{"compound": "Na2CsAsSe4", "space_group": "I-42m, No. 121", "method": "DFT-r2SCAN", "remark": "without LO-TO splitting", "ω_max(Γ) [cm⁻¹]": 290}
{"compound": "Cu3TaZr2", "space_group": "P4/mmm, No. 123", "method": "DFT-PBEsol", "remark": "without LO-TO splitting", "ω_max(Γ) [cm⁻¹]": 182}
{"compound": "Al7P5Sb2", "space_group": "R3m", "method": "SevenNet-0 (machine-learned potential)", "remark": "without LO-TO splitting", "ω_max(Γ) [cm⁻¹]": 421}
{"compound": "Sb3Al5PAs7", "space_group": "Pm, No. 6", "method": "MACE-MPA-0 (machine-learned potential)", "remark": "without LO-TO splitting", "ω_max(Γ) [cm⁻¹]": 369}
{"compound": "alpha′-FeCo", "method": "DFT-PBEsol", "remark": "without LO-TO splitting", "ω_max(Γ) [cm⁻¹]": 258}
{"compound": "hexagonal close-packed Ru", "system": "biaxial ε_∥ = +1.6%, (0001) plane", "method": "DFT-r2SCAN", "remark": "without LO-TO splitting", "ω_max(Γ) [cm⁻¹]": 264}
{"compound": "Te2SbAsCl2", "space_group": "Cm, No. 8", "method": "HSE06+D3(BJ)", "remark": "without LO-TO splitting", "ω_max(Γ) [cm⁻¹]": 257}
{"compound": "Al4PtRu2", "space_group": "R-3m, No. 166", "method": "DFT-PBEsol", "remark": "without LO-TO splitting", "ω_max(Γ) [cm⁻¹]": 363}
{"compound": "C30H36Br2N2O4", "space_group": "P-1, No. 2", "method": "rVV10", "remark": "doubtful: the cell isn't fully relaxed; without LO-TO splitting", "ω_max(Γ) [cm⁻¹]": 3119}
{"compound": "Pt2FeGe", "space_group": "Fm-3m, No. 225", "method": "SevenNet-0 (machine-learned potential)", "remark": "without LO-TO splitting", "ω_max(Γ) [cm⁻¹]": 158}
{"compound": "Cu3Ni3Mn", "space_group": "I4mm, No. 107", "method": "MACE-MPA-0 (machine-learned potential)", "remark": "without LO-TO splitting", "ω_max(Γ) [cm⁻¹]": 261}
{"compound": "B6Bi", "space_group": "R-3m, No. 166", "method": "PET-OMAD-S (machine-learned potential)", "remark": "without LO-TO splitting", "ω_max(Γ) [cm⁻¹]": 967}
{"compound": "Li2O8IBr", "space_group": "I-4m2, No. 119", "method": "DFT-PBEsol", "remark": "without LO-TO splitting", "ω_max(Γ) [cm⁻¹]": 866}
{"compound": "ZnAgPtPd", "space_group": "I4/mmm, No. 139", "method": "DFT-HSE06", "remark": "without LO-TO splitting", "ω_max(Γ) [cm⁻¹]": 215}
{"compound": "W2ZrHfC4", "space_group": "P2/m, No. 10", "method": "PET-OMAD-S (machine-learned potential)", "remark": "without LO-TO splitting", "ω_max(Γ) [cm⁻¹]": 705}
{"compound": "BaNbSb2O8", "space_group": "P-3m1", "method": "MACE-MPA-0 (machine-learned potential)", "remark": "without LO-TO splitting", "ω_max(Γ) [cm⁻¹]": 786}
{"compound": "VCaNO2", "space_group": "I4/mcm, No. 140", "method": "PET-OMat-S (machine-learned potential)", "remark": "without LO-TO splitting", "ω_max(Γ) [cm⁻¹]": 834}
{"compound": "Co3PtCu4", "space_group": "P2/m", "method": "PET-OMat-S (machine-learned potential)", "remark": "without LO-TO splitting", "ω_max(Γ) [cm⁻¹]": 267}
{"compound": "Bi2CN2O2", "space_group": "P63/mmc, No. 194", "method": "GAM", "remark": "without LO-TO splitting", "ω_max(Γ) [cm⁻¹]": 2213}
{"compound": "GaCd2LiTe4", "space_group": "I-4, No. 82", "method": "DFT-r2SCAN", "remark": "without LO-TO splitting", "ω_max(Γ) [cm⁻¹]": 331}
{"compound": "MgTaPd6", "space_group": "P4/mmm", "method": "HISS", "remark": "without LO-TO splitting", "ω_max(Γ) [cm⁻¹]": 239}
{"compound": "Cu2Pt3Ba", "space_group": "P6/mmm, No. 191", "method": "DFT (LDA)", "remark": "without LO-TO splitting", "ω_max(Γ) [cm⁻¹]": 262}
{"compound": "SrV10O15", "space_group": "Cmce", "system": "+2% uniaxial strain along [010]", "method": "MACE-MPA-0 (machine-learned potential)", "remark": "without LO-TO splitting", "ω_max(Γ) [cm⁻¹]": 532}
{"compound": "Sc2O2Se", "space_group": "P-3m1, No. 164", "method": "SevenNet-l3i5 (machine-learned potential)", "remark": "without LO-TO splitting", "ω_max(Γ) [cm⁻¹]": 488}